First-principles data

r²SCAN+rVV10 gives the reaction Zr-O + H2O → Zr-OH + H-O of one molecule with one Zr-O bond in Zr$_{2}$Al$_{2}$O$_{7}$ with an amorphous structure (at a representative 2.28 Å Zr–O bond, with the attacked Zr coordinated by 8 O, and the leaving O by 2 Al and 2 Zr at 99°, 102° and 135° to that bond) (remark: a learned potential made the glass; other bonds change too; the attacked bond doesn't fully break) a zero-point energy correction to the reaction energy (relative to the free gas and the empty glass) of 0.15 eV.

r²SCAN+rVV10 predicts that the reaction Al-O + NH3 → Al-NH2 + H-O of one molecule with one Al-O bond in Al$_{2}$O$_{3}$ with an amorphous structure (one representative scissile bond (1.91 Å), attacked Al centre bound to 5 O, leaving-group O bound to 4 Al at 91°, 92° and 156° to the scissile bond) (remark: a learned potential made the glass; other bonds change too; the attacked bond doesn't fully break) has a zero-point energy correction to the reaction energy (relative to the free gas and the empty glass) of 0.14 eV.

r²SCAN+rVV10 predicts that the reaction CH3* + H* → CH4(g) (recombinative desorption) at two neighbouring rebonded atoms at a step's foot (Ge-CH3 and Ge-H) on stepped Si(001)-(2×1) with rebonded SB steps, Cl-terminated except at the reaction site (surface supercell of 4.73 nm²) (remark: a state with two lone dangling bonds may have a lower, spin-polarized form) has a ZPE correction to the reaction energy, with separated products as the final state of 0.01 eV.

r²SCAN+rVV10 gives the ligand transfer O* + CCl4 → O-CCl3* + Cl*, which hands Cl to a top Zr atom (originally bonded to 6 O) on clean (-111) facet of m-ZrO$_{2}$ (cell area 1.33 nm²) (remark: the ligand ends on another atom) a zero-point energy correction to the reaction energy, from separated reactants to product of 0.05 eV.

r²SCAN+rVV10 predicts that the etch step (*Si)2(*SiCl)SiCl → the surface without it + SiCl2(g) (SiCl2 leaving, with its neighbour's Cl; once the site has reacted with 1 Cl2) on bare Si(100), with buckled dimers (p(2×2)) (1.18 nm² cell) (remark: for the first to leave a perfect terrace) has a ZPE correction to ΔE$_{r}$ to the separated products of -0.13 eV.

r²SCAN+rVV10 gives the ligand transfer F* + SiCl2(CH3)2 → Cl* + SiFCl(CH3)2, which hands Cl to a top Ga atom (originally bonded to 5 F) on GaF3(01-12) at its fivefold site (2.01 nm² cell) (remark: the ligand ends on another atom) a ZPE correction to the reaction energy (separated reactants → separated products) of 0.00 eV.

r²SCAN+rVV10 predicts that the etch step *AlI + *I → AlI2(g) (the Al is an adatom, and takes I from the terrace) on (111) surface of aluminum carrying 3.6 I per nm² on the terrace (cell area 1.10 nm²) (remark: another form of the site takes a further ligand with no barrier; other bonds change too; the open-shell product is less sure) has a ZPE correction to ΔE$_{r}$ to the separated products of -0.02 eV.

r²SCAN+rVV10 predicts that the reaction Hf-N + HF → Hf-F + H-N of one molecule with one Hf-N bond in Hf$_{2}$Si$_{2}$O$_{5}$N$_{2}$ with an amorphous structure (single typical site: bond length 2.21 Å, Hf under attack with 5 O and 1 N neighbors, departing N with 1 Si and 3 Hf neighbors and angles to the bond of 99°, 104° and 120°) (remark: a learned potential made the glass; other bonds change too; the molecule splits at another bond first; the attacked bond doesn't fully break) has a zero-point energy correction to the reaction energy (relative to the free gas and the empty glass) of 0.12 eV.

r²SCAN+rVV10 gives the etch step (*O)SiF3 + HBr(g) → *OH + SiBrF3(g) (HBr breaking the last Si-O back bond; once the site has reacted with 2 HF) on α-cristobalite SiO2(101) with 4.9 single silanols per nm² (1.63 nm² cell) a ZPE correction to the reaction energy (separated reactants → separated products) of 0.12 eV.

r²SCAN+rVV10 gives the reaction Cl* + H* → HCl(g) (recombinative desorption) at the two atoms of one dimer (Si-Cl and Si-H) on otherwise hydrogen-terminated silicon (001)-(2×1) with one arsenic atom in the nearest equivalent top site not bonded to the reaction site (no As–H bond, A = 2.36 nm²) a ZPE correction to the reaction energy, with separated products as the final state of -0.08 eV.

r²SCAN+rVV10 gives the ligand transfer F* + Al(CH3)3 → CH3* + AlF(CH3)2, which hands CH3 to a top Sr atom (originally bonded to 7 F) on (111) facet of SrF$_{2}$ (cell area 1.29 nm²) (remark: the ligand ends on another atom) a ZPE correction to the reaction energy (separated reactants → separated products) of -0.03 eV.

r²SCAN+rVV10 predicts that the reaction GaMe3 → GaMe2* + Me* (dissociative adsorption) on bare Rh(111) (0.99 nm² cell) (remark: other bonds change too; r2SCAN+rVV10's magnetism here may be an artefact) has a zero-point energy correction to the reaction energy from the separated reactants to the product of -0.02 eV.

r²SCAN+rVV10 predicts that the reaction H(g) + CH3* → CH4(g) (abstraction by a radical) at a surface Si atom on 4H-SiC(11-20) with H on all other sites (with an H-terminated C neighbour, 1.07 nm² supercell) has a ZPE correction to the reaction energy, separated reactants → separated products of 0.19 eV.

r²SCAN+rVV10 predicts that the etch step SF4(g) → F (on 1 Si) + SF3 (on 2 N), with the surface's N-Si and N-Si parted (SF4 breaking its S-F bond) on pristine β-Si$_{3}$N$_{4}$(10-10) (in-plane cell area of 1.32 nm²) has a ZPE correction to the reaction energy (separated reactants → product) of 0.04 eV.

r²SCAN+rVV10 gives the reaction Hf-O + HCl → Hf-Cl + H-O of one molecule with one Hf-O bond in amorphous HfO2 (at one 2.12 Å bond picked as typical, with the attacked Hf bonded to 6 O, and the leaving O to 4 Hf at angles of 89°, 102° and 137° to the bond) (remark: a learned potential made the glass; other bonds change too; the molecule falls apart with no barrier) a zero-point energy correction to the reaction energy (relative to the free gas and the empty glass) of 0.16 eV.

r²SCAN+rVV10 gives the etch step (*F)(*O)TiF3 → the surface without it + TiF4(g) (TiF4 leaving; once the site has reacted with 4 HF) on bare TiO$_{2}$ anatase (101) (cell area 1.16 nm²) a ZPE correction to ΔE$_{r}$ to the separated products of -0.01 eV.

r²SCAN+rVV10 predicts that the reaction SiH4(g) + H* → SiH3* + H2(g) (exchange with a surface group; the molecule's H atom bonds to the surface group's H atom, and the rest of the molecule stays on the surface) at a surface N adatom on H-covered AlN(0001) surface with (2×2) periodicity and N adatoms (surface supercell of 1.00 nm²) (remark: other bonds change too; the product isn't quite the equation's) has a ZPE correction to the reaction energy, separated reactants → separated products of -0.17 eV.

r²SCAN+rVV10 gives the reaction Cl* + H* → HCl(g) (recombinative desorption) at neighbouring atoms of two dimers in one row (Si-Cl and Si-H) on otherwise clean Si(001)-2×1, with one P atom in the nearest like top site that isn't bonded to the site (2.36 nm² cell) a ZPE correction to the reaction energy, with separated products as the final state of -0.08 eV.

r²SCAN+rVV10 predicts that the reaction Si-N + HF → Si-F + H-N of one molecule with one Si-N bond in hydrogenated amorphous silicon carbonitride (a-SiCN:H, 21 at.% H, Si$_{46}$N$_{32}$C$_{26}$H$_{28}$ cell) (for one typical Si–N bond of length 1.79 Å, Si bound to 3 N and 1 C, departing N bound to 3 Si, Si–N–Si angles of 116° and 120° to this bond) (remark: the glass is a bond-switching model; this glass's gap and easiest reactions may be those of defects; the attacked bond doesn't fully break) has a zero-point energy correction to the reaction energy (relative to the free gas and the empty glass) of 0.13 eV.

r²SCAN+rVV10 gives the reaction Br* + H* → HBr(g) (recombinative desorption) at neighbouring atoms of two dimers in one row (Ge-Br and Ge-H) on otherwise bare Ge(001)-(2×1) (surface supercell of 2.56 nm²) a ZPE correction to the reaction energy, with separated products as the final state of -0.06 eV.

r²SCAN+rVV10 predicts that the reaction Ta-O + H2O → Ta-OH + H-O of one molecule with one Ta-O bond in Ta$_{2}$O$_{5}$ with an amorphous structure (breaking one 1.85 Å bond, chosen for its low saddle-point energy, between an attacked Ta with 5 O ligands and a leaving O linking 2 Ta at an angle of 134°) (remark: a learned potential made the glass; other bonds change too; the attacked bond doesn't fully break) has a zero-point energy correction to the reaction energy (relative to the free gas and the empty glass) of 0.11 eV.

r²SCAN+rVV10 predicts that the etch step *PtF4 + *F → PtF5(g) (the Pt is an adatom, and takes F from the terrace) on (111) surface of platinum carrying 8.4 F per nm² on the terrace (cell area 1.07 nm²) (remark: its electronic state is in doubt; the open-shell product is less sure) has a ZPE correction to ΔE$_{r}$ to the separated products of -0.01 eV.

r²SCAN+rVV10 gives the reaction Si-O + NH3 → Si-NH2 + H-O of one molecule with one Si-O bond in borophosphosilicate glass (BPSG) with 3 B and 2 P atoms per 14 Si atoms (Si$_{28}$B$_{6}$P$_{4}$O$_{75}$ cell) (one bond chosen as representative, 1.61 Å long, coordination 4 O at the attacked Si and 2 Si at the leaving O, angle at that O 139°) (remark: the glass is a bond-switching model; other bonds change too) a zero-point energy correction to the reaction energy (relative to the free gas and the empty glass) of 0.13 eV.

r²SCAN+rVV10 predicts that the reaction Ru(dmbd)(CO)3 → C9H9O3Ru* + H* (dissociative adsorption; dmbd = 2,3-dimethylbutadiene) on adsorbate-free Ru(0001) (surface supercell of 1.01 nm²) (remark: a further reaction gives a lower product; other bonds change too) has a zero-point energy correction to the reaction energy from the separated reactants to the product of -0.17 eV.